Computed values

* amorphous indium gallium zinc oxide with an atomic ratio of In:Ga:Zn = 2:1:2, In atom (with a share of the trapped electrons; neighbours O at 2.16, 2.17, 2.21 and 2.25 Å; nearest metal Zn at 2.62 Å; 2.85 Å from the defect) at interstitial H (charge -1; as a hydroxyl; nearest metals Zn at 2.4 Å, Zn at 2.4 Å, Zn at 2.6 Å, In at 2.9 Å and In at 3.0 Å): HSE06 on r2SCAN geometries (remark: such values missed their lab check, which had only other elements; a learned potential made the glass; it may ionize in a larger cell; metals trap two of the electrons, and in HSE06 such forms are almost never as stable as charge +1; includes a lasting rearrangement of the glass) C_Q(¹¹⁵In) -219 MHz, ηQ 0.53
* amorphous In-Ga-Zn oxide (In:Ga:Zn = 10:1:1), In atom (bonded to 6 O; 2.85 Å from the defect) at interstitial H (charge -1; as H on metal; nearest metals In at 1.8 Å, In at 2.1 Å, In at 2.8 Å, In at 2.8 Å and In at 2.8 Å): r²SCAN (remark: such values missed their lab check, which had only other elements; a learned potential made the glass; usually not the lowest form at this charge) C_Q(¹¹⁵In) -174 MHz, ηQ 0.38
* amorphous In-Ga-Zn oxide (In:Ga:Zn = 4:2:3), In atom (bonded to 6 O at 2.09 to 2.42 Å), defect-free, quenched sample 3: r2SCAN with semicore states (remark: such values missed their lab check, which had only other elements; a learned potential made the glass) C_Q(¹¹⁵In) 109 MHz
* amorphous indium gallium oxide with an atomic In:Ga ratio of 1:1, In atom (bonded to 5 O; 3.52 Å from the defect) at an O vacancy (charge 0; the missing O was bonded to 3 In; nearest metals In at 1.7 Å, In at 1.9 Å, In at 2.6 Å, Ga at 3.4 Å and Ga at 3.5 Å): r²SCAN (remark: such values missed their lab check, which had only other elements; a learned potential made the glass) C_Q(¹¹⁵In) 343 MHz, ηQ 0.63
* low-density amorphous InGaZnO4 (4.75 g/cm³), In atom (bonded to 5 O at 2.08 to 2.41 Å), melt-quench model no. 8, without defects: r2SCAN with semicore states (remark: such values missed their lab check, which had only other elements; a learned potential made the glass) C_Q(¹¹⁵In) -182 MHz
* amorphous indium gallium oxide with an atomic In:Ga ratio of 2:1, In atom (bonded to 5 O; 2.80 Å from the defect) at interstitial H (charge -1; as a hydroxyl; nearest metals Ga at 2.4 Å, In at 2.7 Å, In at 2.8 Å, In at 2.8 Å and In at 3.2 Å): HSE06 on r2SCAN geometries (remark: such values missed their lab check, which had only other elements; a learned potential made the glass; it may ionize in a larger cell; metals trap two of the electrons, and in HSE06 such forms are almost never as stable as charge +1) C_Q(¹¹⁵In) -132 MHz
* amorphous indium gallium zinc oxide with an atomic ratio of In:Ga:Zn = 5:1:6, In atom (bonded to 6 O at 2.08 to 2.24 Å), melt-quench model no. 3, without defects: LAK on r2SCAN geometries (remark: such values missed their lab check, which had only other elements; a learned potential made the glass) C_Q(¹¹⁵In) -86 MHz
* amorphous In-Ga oxide (In:Ga = 3:1), In atom (bonded to 6 O at 2.05 to 2.34 Å), defect-free, quenched sample 2: HSE06 on r2SCAN geometries (remark: such values missed their lab check, which had only other elements; a learned potential made the glass) C_Q(¹¹⁵In) 148 MHz
* amorphous In-Ga-Zn oxide (In:Ga:Zn = 3:1:1), In atom (bonded to 6 O; 3.70 Å from the defect) at interstitial H (charge -1; as H on metal; nearest metals In at 1.8 Å, Ga at 1.9 Å, In at 2.8 Å, In at 3.0 Å and In at 3.2 Å): HSE06 on r2SCAN geometries (remark: such values missed their lab check, which had only other elements; a learned potential made the glass; usually not the lowest form at this charge) C_Q(¹¹⁵In) 125 MHz
* amorphous In-Ga-Zn oxide (In:Ga:Zn = 5:1:3), In atom (bonded to 6 O; 3.76 Å from the defect) at interstitial H (charge -1; as H on metal; nearest metals Zn at 1.7 Å, In at 2.0 Å, In at 3.0 Å, Zn at 3.1 Å and In at 3.5 Å): LAK on r2SCAN geometries (remark: such values missed their lab check, which had only other elements; a learned potential made the glass; usually not the lowest form at this charge) C_Q(¹¹⁵In) 217 MHz
* amorphous indium zinc oxide with an atomic In:Zn ratio of 5:1, In atom (bonded to 4 O at 2.07 to 2.13 Å), melt-quench model no. 2, without defects: r2SCAN with semicore states (remark: such values missed their lab check, which had only other elements; a learned potential made the glass) C_Q(¹¹⁵In) 133 MHz
* amorphous In-Zn oxide (In:Zn = 1:1), In atom (bonded to 6 O at 2.13 to 2.26 Å), defect-free, quenched sample 2: LAK on r2SCAN geometries (remark: such values missed their lab check, which had only other elements; a learned potential made the glass) C_Q(¹¹⁵In) -149 MHz
* amorphous In2O3, In atom (bonded to 5 O; 3.73 Å from the defect) at an O vacancy holding two H (charge +2; as one H on metal and a hydroxyl; the missing O was bonded to 4 In; nearest metals In at 2.0 Å, In at 2.3 Å, In at 2.4 Å, In at 3.0 Å and In at 3.7 Å): r²SCAN (remark: such values missed their lab check, which had only other elements; a learned potential made the glass; the sign means little, as η is near 1) C_Q(¹¹⁵In) 233 MHz, ηQ 0.91
* amorphous indium gallium zinc oxide with an atomic ratio of In:Ga:Zn = 3:1:2, In atom (with a share of the trapped electrons; neighbours O at 2.05, 2.18, 2.23 and 2.25 Å; nearest metal In at 2.88 Å; 5.35 Å from the defect) at interstitial H (charge -1; as a hydroxyl; nearest metals Zn at 2.3 Å, Zn at 2.5 Å, In at 2.8 Å, In at 2.8 Å and Zn at 2.9 Å): HSE06 on r2SCAN geometries (remark: such values missed their lab check, which had only other elements; a learned potential made the glass; it may ionize in a larger cell; metals trap two of the electrons, and in HSE06 such forms are almost never as stable as charge +1; the sign means little, as η is near 1) C_Q(¹¹⁵In) -259 MHz, ηQ 0.87
* amorphous In-Ga-Zn oxide (In:Ga:Zn = 2:1:1), In atom (bonded to 4 O; 3.77 Å from the defect) at an O vacancy (charge 0; the missing O was bonded to 2 In, 1 Ga and 1 Zn; nearest metals Zn at 1.4 Å, In at 2.3 Å, In at 2.4 Å, Ga at 2.4 Å and Zn at 3.5 Å): LAK on r2SCAN geometries (remark: such values missed their lab check, which had only other elements; a learned potential made the glass; it may ionize in a larger cell) C_Q(¹¹⁵In) -217 MHz
* amorphous indium gallium zinc oxide with an atomic ratio of In:Ga:Zn = 4:1:1, In atom (bonded to 5 O at 2.05 to 2.27 Å), melt-quench model no. 3, without defects: LAK on r2SCAN geometries (remark: such values missed their lab check, which had only other elements; a learned potential made the glass) C_Q(¹¹⁵In) -114 MHz
* amorphous indium gallium zinc oxide with an atomic ratio of In:Ga:Zn = 2:2:1, In atom (bonded to 5 O at 2.11 to 2.30 Å), melt-quench model no. 8, without defects: LAK on r2SCAN geometries (remark: such values missed their lab check, which had only other elements; a learned potential made the glass) C_Q(¹¹⁵In) 260 MHz
* amorphous In-Ga-Zn oxide (In:Ga:Zn = 2:1:3), In atom (bonded to 6 O at 2.08 to 2.32 Å), defect-free, quenched sample 2: r2SCAN with semicore states (remark: such values missed their lab check, which had only other elements; a learned potential made the glass) C_Q(¹¹⁵In) 211 MHz
* amorphous indium gallium zinc oxide with an atomic ratio of In:Ga:Zn = 1:1:2, In atom (bonded to 6 O at 2.06 to 2.60 Å), melt-quench model no. 2, without defects: LAK on r2SCAN geometries (remark: such values missed their lab check, which had only other elements; a learned potential made the glass) C_Q(¹¹⁵In) -288 MHz